Simulation summary

Q: What does diffusion Monte Carlo on cohesion (with LDA's fixed nodes, against r2SCAN) give for rhombohedral aluminium carbide (R-3m, rhombohedral)?
A: The DMC correction to the cohesive energy is 0.00 eV atom⁻¹.

Q: What does diffusion Monte Carlo on cohesion (with LDA's fixed nodes, against r2SCAN) give for Ba2Sc2O5 (Pbam)?
A: The DMC correction to the cohesive energy is -0.13 eV atom⁻¹.

Q: What does diffusion Monte Carlo on cohesion (with LDA's fixed nodes, against r2SCAN) give for Be4Te3Se (I-42m)?
A: The DMC correction to the cohesive energy is -0.08 eV atom⁻¹.

Q: What does diffusion Monte Carlo on cohesion (with LDA's fixed nodes, against r2SCAN) give for LiIO3 (Pna21)?
A: The DMC correction to the cohesive energy is -0.11 eV atom⁻¹.

Task: estimate the diffusion Monte Carlo on cohesion (with LDA's fixed nodes, against r2SCAN) result for Ba3Si4P6 (P2_1/m, monoclinic).
Answer: DMC correction to the cohesive energy -0.10 eV atom⁻¹

Q: What does diffusion Monte Carlo on cohesion (with LDA's fixed nodes, against r2SCAN) give for YAB (YAl3(BO3)4) (R32)?
A: The DMC correction to the cohesive energy is -0.02 eV atom⁻¹.

Task: estimate the diffusion Monte Carlo on cohesion (with LDA's fixed nodes, against r2SCAN) result for NaAl3Si3O11 (P2_1/c, monoclinic).
Answer: DMC correction to the cohesive energy 0.02 eV atom⁻¹

Task: estimate the diffusion Monte Carlo on cohesion (with LDA's fixed nodes, against r2SCAN+rVV10) result for downeyite (selenium(IV) oxide).
Answer: DMC correction to the cohesive energy -0.25 eV atom⁻¹

Q: What does diffusion Monte Carlo on cohesion (with LDA's fixed nodes, against r2SCAN) give for BaCN2 (R-3c)?
A: The DMC correction to the cohesive energy is -0.11 eV atom⁻¹.

Q: What does diffusion Monte Carlo on cohesion (with LDA's fixed nodes, against r2SCAN) give for yttrium(III) sulfide (Y2S3) (R-3c, rhombohedral)?
A: The DMC correction to the cohesive energy is 0.10 eV atom⁻¹.

Q: What does diffusion Monte Carlo on cohesion (with LDA's fixed nodes, against r2SCAN) give for CaF2 (Fm-3m)?
A: The DMC correction to the cohesive energy is -0.03 eV atom⁻¹.

Q: What does diffusion Monte Carlo on cohesion (with LDA's fixed nodes, against r2SCAN) give for cesium calcium phosphate (CsCaPO4) (P2_1/m, monoclinic)?
A: The DMC correction to the cohesive energy is -0.06 eV atom⁻¹.

Task: estimate the diffusion Monte Carlo on cohesion (with LDA's fixed nodes, against r2SCAN+rVV10) result for BaSeF (Cmce, orthorhombic).
Answer: DMC correction to the cohesive energy -0.14 eV atom⁻¹

Q: What does diffusion Monte Carlo on cohesion (with LDA's fixed nodes, against r2SCAN) give for BaSr2MgO4 (Cmmm, orthorhombic)?
A: The DMC correction to the cohesive energy is -0.13 eV atom⁻¹.

Task: estimate the diffusion Monte Carlo on cohesion (with LDA's fixed nodes, against r2SCAN) result for β-diantimony tetroxide (C2/c, monoclinic).
Answer: DMC correction to the cohesive energy 0.05 eV atom⁻¹

Task: estimate the diffusion Monte Carlo on cohesion (with LDA's fixed nodes, against r2SCAN) result for Al8SbAs7 (F-43m).
Answer: DMC correction to the cohesive energy -0.02 eV atom⁻¹

Q: What does diffusion Monte Carlo on cohesion (with LDA's fixed nodes, against r2SCAN+rVV10) give for Ca2P2S6 (P21/c)?
A: The DMC correction to the cohesive energy is -0.20 eV atom⁻¹.

Task: estimate the diffusion Monte Carlo on cohesion (with LDA's fixed nodes, against r2SCAN+rVV10) result for As2TeSe2 (P2_1/c, monoclinic).
Answer: DMC correction to the cohesive energy -0.14 eV atom⁻¹

Q: What does diffusion Monte Carlo on cohesion (with LDA's fixed nodes, against r2SCAN) give for barium hydroxybromide (Ba(OH)Br) (Pnma, orthorhombic)?
A: The DMC correction to the cohesive energy is 0.00 eV atom⁻¹.

Task: estimate the diffusion Monte Carlo on cohesion (with LDA's fixed nodes, against r2SCAN) result for NaSrPO4 (P6_1, hexagonal).
Answer: DMC correction to the cohesive energy 0.01 eV atom⁻¹

Q: What does diffusion Monte Carlo on cohesion (with LDA's fixed nodes, against r2SCAN) give for CaMg2As2 (P-3m1)?
A: The DMC correction to the cohesive energy is -0.15 eV atom⁻¹.

Q: What does diffusion Monte Carlo on cohesion (with LDA's fixed nodes, against r2SCAN) give for BaSr2AlO4F (I4/mcm, tetragonal)?
A: The DMC correction to the cohesive energy is -0.11 eV atom⁻¹.

Task: estimate the diffusion Monte Carlo on cohesion (with LDA's fixed nodes, against r2SCAN+rVV10) result for Mg2PN3 (Cmc2_1, orthorhombic).
Answer: DMC correction to the cohesive energy -0.17 eV atom⁻¹

Task: estimate the diffusion Monte Carlo on cohesion (with LDA's fixed nodes, against r2SCAN) result for calcium thiocyanate (Ca(SCN)2) (C2/c, monoclinic).
Answer: DMC correction to the cohesive energy -0.04 eV atom⁻¹

Task: estimate the diffusion Monte Carlo on cohesion (with LDA's fixed nodes, against r2SCAN+rVV10) result for BaTe2O6 (Cmcm, orthorhombic).
Answer: DMC correction to the cohesive energy -0.41 eV atom⁻¹

Task: estimate the diffusion Monte Carlo on cohesion (with LDA's fixed nodes, against r2SCAN) result for Al4SiO8 (C2/m, monoclinic).
Answer: DMC correction to the cohesive energy 0.04 eV atom⁻¹

Q: What does diffusion Monte Carlo on cohesion (with LDA's fixed nodes, against r2SCAN) give for Y3AlO6 (Cmc2_1, orthorhombic)?
A: The DMC correction to the cohesive energy is 0.08 eV atom⁻¹.

Task: estimate the diffusion Monte Carlo on cohesion (with LDA's fixed nodes, against r2SCAN) result for CsPO2F2 (Pnma).
Answer: DMC correction to the cohesive energy 0.04 eV atom⁻¹

Task: estimate the diffusion Monte Carlo on cohesion (with LDA's fixed nodes, against r2SCAN+rVV10) result for NaSi3BO8 (P-1).
Answer: DMC correction to the cohesive energy -0.06 eV atom⁻¹

Task: estimate the diffusion Monte Carlo on cohesion (with LDA's fixed nodes, against r2SCAN) result for Mg7Al22O40 (Cm, monoclinic).
Answer: DMC correction to the cohesive energy -0.01 eV atom⁻¹

Task: estimate the diffusion Monte Carlo on cohesion (with LDA's fixed nodes, against r2SCAN) result for calcium magnesium nitride (CaMg2N2) (P-3m1, trigonal).
Answer: DMC correction to the cohesive energy -0.14 eV atom⁻¹

Task: estimate the diffusion Monte Carlo on cohesion (with LDA's fixed nodes, against r2SCAN) result for SrSc2F8 (I-42m, tetragonal).
Answer: DMC correction to the cohesive energy 0.01 eV atom⁻¹